Simulation summary

transition-state theory on r²SCAN+rVV10 predicts that one Xe atom in P-doped amorphous SiO2 (PSG) with eight Si atoms for every P atom (simulation cell Si32P4O74) (at the bottleneck of one simulation cell, centered 2.83 Å from the nearest atom of the unperturbed glass, shortest guest–host contact Xe···O 3.06 Å) (remark: not checked against measurements; the glass is a bond-switching model; bonds of the glass change; the gas only turns or shifts at the saddle; counted from a lower form of the glass; uncertain by an order of magnitude or more; a real film may be far more permeable) has a decadic logarithm of the gas permeability coefficient in mol·m⁻¹·s⁻¹·Pa⁻¹ for that cell at infinite dilution and 25 °C of -48.5, a decadic logarithm of the gas permeability coefficient in mol·m⁻¹·s⁻¹·Pa⁻¹ for that cell at infinite dilution and 200 °C of -35.9, a decadic logarithm of the gas permeability coefficient in mol·m⁻¹·s⁻¹·Pa⁻¹ for that cell at infinite dilution and 400 °C of -29.5 and a decadic logarithm of the gas permeability coefficient in mol·m⁻¹·s⁻¹·Pa⁻¹ for that cell at infinite dilution and 900 °C of -23.0. transition-state theory on r²SCAN+rVV10 gives one HF molecule in a-SiOC (9 at.% C, H-free, Si42C10O64 supercell) (remark: not checked against measurements; the glass is a bond-switching model; for the intact gas, which may also react with the glass; uncertain by an order of magnitude or more; a real film may be far more permeable; in some cells a lower path may be missing, or one of the path's saddles is unconfirmed, so the barrier may be too low) a base-10 logarithm of the dilute-gas permeability P in mol/(m s Pa) at 200 °C, median across 5 cells of -13.4, a base-10 logarithm of the dilute-gas permeability P in mol/(m s Pa) at 400 °C, median across 5 cells of -13.9 and a base-10 logarithm of the dilute-gas permeability P in mol/(m s Pa) at 900 °C, median across 5 cells of -14.2. transition-state theory on r²SCAN+rVV10 predicts that one N2 molecule in organosilicate glass (SiCOH) with one methyl group to each Si (modelled as Si22C22O33H66) (at one cell's bottleneck, centred 1.55 Å from the nearest atom of the undisturbed glass, closest contact N to H 2.46 Å) (remark: not checked against measurements; the glass is a bond-switching model; what the saddle joins is unconfirmed; the top is approximate, as no saddle converged; uncertain by an order of magnitude or more; a real film may be far more permeable) has a decadic logarithm of the gas permeability coefficient in mol·m⁻¹·s⁻¹·Pa⁻¹ for that cell at infinite dilution and 25 °C of -19.3, a decadic logarithm of the gas permeability coefficient in mol·m⁻¹·s⁻¹·Pa⁻¹ for that cell at infinite dilution and 200 °C of -17.5 and a decadic logarithm of the gas permeability coefficient in mol·m⁻¹·s⁻¹·Pa⁻¹ for that cell at infinite dilution and 400 °C of -16.5. transition-state theory on r²SCAN+rVV10 predicts that one CH4 molecule in a-C:H with a hydrogen content of 36 at.% (simulation cell C96H54) (at the bottleneck in one periodic cell, closest contact 1.66 Å between H of the gas and H of the glass, opening centred 1.8 Å from the nearest atom of the undisturbed structure) (remark: not checked against measurements; the glass is a bond-switching model; a lower path may be missing; uncertain by an order of magnitude or more; a real film may be far more permeable) has a decadic logarithm of the gas permeability coefficient in mol·m⁻¹·s⁻¹·Pa⁻¹ for that cell at infinite dilution and 25 °C of -48.6, a decadic logarithm of the gas permeability coefficient in mol·m⁻¹·s⁻¹·Pa⁻¹ for that cell at infinite dilution and 200 °C of -36.3 and a decadic logarithm of the gas permeability coefficient in mol·m⁻¹·s⁻¹·Pa⁻¹ for that cell at infinite dilution and 400 °C of -30.0. transition-state theory on r²SCAN on r²SCAN+rVV10 geometries gives one Kr atom in low-density non-crystalline SiO2 (remark: not checked against measurements; the glass is a bond-switching model; may hold only below about 10^5 Pa; uncertain by an order of magnitude or more; a real film may be far more permeable) a base-10 logarithm of the dilute-gas permeability P in mol/(m s Pa) at 25 °C, median across 5 cells of -20.4. transition-state theory on r²SCAN+rVV10 predicts that one Xe atom in amorphous SiOCN with 11% H (modelled as Si40O40N18C10H14) (at one cell's bottleneck, in a ring of 7 Si, 2 N and 5 O atoms, centred 1.79 Å from the nearest atom of the undisturbed glass, closest contact Xe to O 2.66 Å) (remark: not checked against measurements; the glass is a bond-switching model; may hold only below about 10^4 Pa; uncertain by an order of magnitude or more; a real film may be far more permeable) has a decadic logarithm of the gas permeability coefficient in mol·m⁻¹·s⁻¹·Pa⁻¹ for that cell at infinite dilution and 25 °C of -94.6. transition-state theory on rev-vdW-DF2 on r²SCAN+rVV10 geometries predicts that one triplet O2 molecule in hydrogenated amorphous silicon (a-Si:H) containing 10% hydrogen (H12Si108 supercell) (remark: not checked against measurements; a learned potential made the glass; the search can miss sites where the gas takes an electron or reacts; for the intact gas, which may also react with the glass; may be too low, as a cell with no path isn't counted; uncertain by an order of magnitude or more; a real film may be far more permeable; in some cells the gas reacts beyond the saddle, or another electronic state may be lower) has a log10 of the permeability in mol/(m s Pa) (dilute gas, 25 °C, median from one cell) of -33.9, a log10 of the permeability in mol/(m s Pa) (dilute gas, 200 °C, median from one cell) of -27.0 and a log10 of the permeability in mol/(m s Pa) (dilute gas, 400 °C, median from one cell) of -23.4. transition-state theory on r²SCAN on r²SCAN+rVV10 geometries gives one Ar atom in a-SiCN:H with 39 at.% H (modeled as Si36N22C28H54) (remark: not checked against measurements; the glass is a bond-switching model; uncertain by an order of magnitude or more; a real film may be far more permeable; in some cells the top is approximate, as no saddle converged) a base-10 logarithm of the dilute-gas permeability P in mol/(m s Pa) at 25 °C, median across 5 cells of -28.1, a base-10 logarithm of the dilute-gas permeability P in mol/(m s Pa) at 200 °C, median across 5 cells of -22.9 and a base-10 logarithm of the dilute-gas permeability P in mol/(m s Pa) at 400 °C, median across 5 cells of -20.3. transition-state theory on r²SCAN on r²SCAN+rVV10 geometries gives one He atom in amorphous Ga2O3 network (remark: not checked against measurements; a learned potential made the glass; uncertain by an order of magnitude or more; a real film may be far more permeable) a base-10 logarithm of the dilute-gas permeability P in mol/(m s Pa) at 25 °C, median across 5 cells of -39.0, a base-10 logarithm of the dilute-gas permeability P in mol/(m s Pa) at 200 °C, median across 5 cells of -29.5 and a base-10 logarithm of the dilute-gas permeability P in mol/(m s Pa) at 400 °C, median across 5 cells of -24.7. transition-state theory on r²SCAN+rVV10 gives one H2O molecule in hydrogenated amorphous silicon carbide (SiC:H) with 42% H (modelled as Si40C44H60) (at one cell's bottleneck, centred 1.56 Å from the nearest atom of the undisturbed glass, closest contact H to H 1.37 Å) (remark: not checked against measurements; the glass is a bond-switching model; may hold only below about 10^5 Pa; uncertain by an order of magnitude or more; a real film may be far more permeable) a decadic logarithm of the gas permeability coefficient in mol·m⁻¹·s⁻¹·Pa⁻¹ for that cell at infinite dilution and 25 °C of -37.4. transition-state theory on r²SCAN+rVV10 predicts that one Ar atom in SiBCN (amorphous, 8 at% H, model formula Si28B24N54C8H10) (one cell's bottleneck, ring composition 4 Si, 3 B, 7 N, center 1.73 Å from the nearest unperturbed host atom, shortest guest–host distance 2.07 Å (Ar–H)) (remark: not checked against measurements; the glass is a bond-switching model; uncertain by an order of magnitude or more; a real film may be far more permeable) has a decadic logarithm of the gas permeability coefficient in mol·m⁻¹·s⁻¹·Pa⁻¹ for that cell at infinite dilution and 200 °C of -60.5 and a decadic logarithm of the gas permeability coefficient in mol·m⁻¹·s⁻¹·Pa⁻¹ for that cell at infinite dilution and 400 °C of -46.8. transition-state theory on rev-vdW-DF2 on r²SCAN+rVV10 geometries predicts that one CH4 molecule in OH-containing amorphous SiO2 (OH/Si molar ratio 1/6, cell composition Si36O75H6) (remark: not checked against measurements; the glass is a bond-switching model; uncertain by an order of magnitude or more; a real film may be far more permeable; in some cells counted from a lower form of the glass, or a lower path may be missing) has a base-10 logarithm of the dilute-gas permeability P in mol/(m s Pa) at 25 °C, median across 5 cells of -31.8, a base-10 logarithm of the dilute-gas permeability P in mol/(m s Pa) at 200 °C, median across 5 cells of -25.5 and a base-10 logarithm of the dilute-gas permeability P in mol/(m s Pa) at 400 °C, median across 5 cells of -22.3. transition-state theory on PBE0-D3(BJ) on r²SCAN+rVV10 geometries gives one H2O molecule in organosilicate glass (SiCOH) in porous form (methyl:Si = 2:3, cell formula Si27C18O45H54) (remark: the same calculation in r2SCAN+rVV10 missed its lab check on average over such films; the glass is a bond-switching model; uncertain by an order of magnitude or more; a real film may be far more permeable; in some cells one of the path's saddles is unconfirmed, so the barrier may be too low, or a lower path may be missing) a base-10 logarithm of the dilute-gas permeability P in mol/(m s Pa) at 200 °C, median across 5 cells of -11.9 and a base-10 logarithm of the dilute-gas permeability P in mol/(m s Pa) at 400 °C, median across 5 cells of -12.2. transition-state theory on r²SCAN+rVV10 gives one H2O molecule in amorphous HfAl2O5 (remark: not checked against measurements; a learned potential made the glass; for the intact gas, which may also react with the glass; may be too low, as a cell with no path isn't counted; uncertain by an order of magnitude or more; a real film may be far more permeable; in some cells the gas reacts beyond the saddle) a base-10 logarithm of the dilute-gas permeability P in mol/(m s Pa) at 200 °C, median across 2 cells of -34.5 and a base-10 logarithm of the dilute-gas permeability P in mol/(m s Pa) at 400 °C, median across 2 cells of -29.1. transition-state theory on PBE0-D3(BJ) on r²SCAN+rVV10 geometries gives one Kr atom in BPSG with an atomic ratio B:P:Si = 3:2:14 (modeled as Si28B6P4O75) (remark: not checked against measurements; the glass is a bond-switching model; uncertain by an order of magnitude or more; a real film may be far more permeable; in some cells counted from a lower form of the glass) a base-10 logarithm of the dilute-gas permeability P in mol/(m s Pa) at 25 °C, median across 5 cells of -42.0, a base-10 logarithm of the dilute-gas permeability P in mol/(m s Pa) at 200 °C, median across 5 cells of -31.8, a base-10 logarithm of the dilute-gas permeability P in mol/(m s Pa) at 400 °C, median across 5 cells of -26.5 and a base-10 logarithm of the dilute-gas permeability P in mol/(m s Pa) at 900 °C, median across 5 cells of -21.2. transition-state theory on PBE0-D3(BJ) on r²SCAN+rVV10 geometries gives one HF molecule in a-SiCN:H with 21 at.% H (modeled as Si46N32C26H28) (remark: not checked against measurements; the glass is a bond-switching model; may hold only below about 10^-1 Pa; for the intact gas, which may also react with the glass; may be too low, as a cell with no path isn't counted; uncertain by an order of magnitude or more; a real film may be far more permeable; in some cells the gas reacts beyond the saddle, or one of the path's saddles is unconfirmed, so the barrier may be too low) a base-10 logarithm of the dilute-gas permeability P in mol/(m s Pa) at 25 °C, median across 3 cells of -22.0. transition-state theory on r²SCAN+rVV10 predicts that one He atom in hydrogenated silicon nitride glass (SiN:H, H atomic fraction 20%) represented by Si44N62H26 (remark: not checked against measurements; the glass is a bond-switching model; uncertain by an order of magnitude or more; a real film may be far more permeable) has a base-10 logarithm of the dilute-gas permeability P in mol/(m s Pa) at 25 °C, median across 5 cells of -25.7, a base-10 logarithm of the dilute-gas permeability P in mol/(m s Pa) at 200 °C, median across 5 cells of -21.1 and a base-10 logarithm of the dilute-gas permeability P in mol/(m s Pa) at 400 °C, median across 5 cells of -18.8. transition-state theory on PBE0-D3(BJ) on r²SCAN+rVV10 geometries gives one He atom in fluorosilicate glass (SiOF) with 7% F (modelled as Si36F8O68) (remark: not checked against measurements; the glass is a bond-switching model; uncertain by an order of magnitude or more; a real film may be far more permeable) a base-10 logarithm of the dilute-gas permeability P in mol/(m s Pa) at 25 °C, median across 5 cells of -16.0, a base-10 logarithm of the dilute-gas permeability P in mol/(m s Pa) at 200 °C, median across 5 cells of -14.9, a base-10 logarithm of the dilute-gas permeability P in mol/(m s Pa) at 400 °C, median across 5 cells of -14.3 and a base-10 logarithm of the dilute-gas permeability P in mol/(m s Pa) at 900 °C, median across 5 cells of -13.6. transition-state theory on rev-vdW-DF2 on r²SCAN+rVV10 geometries predicts that one H2O molecule in amorphous Al2SiO5 network (remark: not checked against measurements; a learned potential made the glass; may hold only below about 10^-7 Pa; for the intact gas, which may also react with the glass; uncertain by an order of magnitude or more; a real film may be far more permeable; in some cells a lower path may be missing, or one of the path's saddles is unconfirmed, so the barrier may be too low) has a base-10 logarithm of the dilute-gas permeability P in mol/(m s Pa) at 25 °C, median across 5 cells of -33.9. transition-state theory on PBE0-D3(BJ) on r²SCAN+rVV10 geometries gives one H2O molecule in amorphous HfSiO4 network (remark: not checked against measurements; a learned potential made the glass; for the intact gas, which may also react with the glass; uncertain by an order of magnitude or more; a real film may be far more permeable; in some cells a lower path may be missing, or the barrier is only a lower bound for its path, or the gas only turns or shifts at the saddle, or one of the path's saddles is unconfirmed, so the barrier may be too low) a base-10 logarithm of the dilute-gas permeability P in mol/(m s Pa) at 200 °C, median across 5 cells of -20.8, a base-10 logarithm of the dilute-gas permeability P in mol/(m s Pa) at 400 °C, median across 5 cells of -19.3 and a base-10 logarithm of the dilute-gas permeability P in mol/(m s Pa) at 900 °C, median across 5 cells of -17.7. transition-state theory on r²SCAN+rVV10 predicts that one H2O molecule in amorphous TiO2 (at one cell's bottleneck, centred 2.04 Å from the nearest atom of the undisturbed glass, closest contact H to O 1.59 Å) (remark: not checked against measurements; a learned potential made the glass; may hold only below about 10^1 Pa; for the intact gas, which may also react with the glass; the gas only turns or shifts at the saddle; a lower path may be missing; uncertain by an order of magnitude or more; a real film may be far more permeable) has a decadic logarithm of the gas permeability coefficient in mol·m⁻¹·s⁻¹·Pa⁻¹ for that cell at infinite dilution and 25 °C of -41.2. transition-state theory on r²SCAN+rVV10 gives one HCl molecule in OSG (SiCOH) with a Si-CH2-Si to Si-O-Si ratio of 1:3 (Si32C16O48H32 cell) (remark: not checked against measurements; the glass is a bond-switching model; may hold only below about 10^4 Pa; uncertain by an order of magnitude or more; a real film may be far more permeable; in some cells the top is approximate, as no saddle converged, or what the saddle joins is unconfirmed, or the barrier is only a lower bound for its path, or a lower path may be missing) a base-10 logarithm of the dilute-gas permeability P in mol/(m s Pa) at 25 °C, median across 5 cells of -26.5. transition-state theory on r²SCAN+rVV10 predicts that one H2O molecule in amorphous Si2N2O network (in the ring of 7 Si, 5 N and 2 O forming one cell's limiting constriction, whose centre lies 1.89 Å from the nearest atom of the undistorted network, shortest contact 1.29 Å for H···O) (remark: not checked against measurements; a learned potential made the glass; for the intact gas, which may also react with the glass; uncertain by an order of magnitude or more; a real film may be far more permeable) has a decadic logarithm of the gas permeability coefficient in mol·m⁻¹·s⁻¹·Pa⁻¹ for that cell at infinite dilution and 200 °C of -46.7, a decadic logarithm of the gas permeability coefficient in mol·m⁻¹·s⁻¹·Pa⁻¹ for that cell at infinite dilution and 400 °C of -37.8 and a decadic logarithm of the gas permeability coefficient in mol·m⁻¹·s⁻¹·Pa⁻¹ for that cell at infinite dilution and 900 °C of -28.7. transition-state theory on r²SCAN+rVV10 gives one HF molecule in sp²-bonded a-BN (at the bottleneck of one simulation cell, within a ring of 9 B and 9 N, centered 2.15 Å from the nearest atom of the unperturbed glass, shortest contact H···N 1.45 Å) (remark: not checked against measurements; the glass is a bond-switching model; for the intact gas, which may also react with the glass; uncertain by an order of magnitude or more; a real film may be far more permeable) a decadic logarithm of the gas permeability coefficient in mol·m⁻¹·s⁻¹·Pa⁻¹ for that cell at infinite dilution and 200 °C of -16.3 and a decadic logarithm of the gas permeability coefficient in mol·m⁻¹·s⁻¹·Pa⁻¹ for that cell at infinite dilution and 400 °C of -15.9.